Computed values

tetragonal AlZn$_{3}$Ni$_{12}$ (P4/mmm); r²SCAN; zz component of the Al electric-field-gradient tensor in its principal axis system: -0.17 ×10²¹ V/m²; EFG asymmetry (Al): 0.00; magnitude of the Al quadrupole coupling constant: 0.590 MHz; highest nuclear quadrupole resonance frequency of aluminum: 0.177 MHz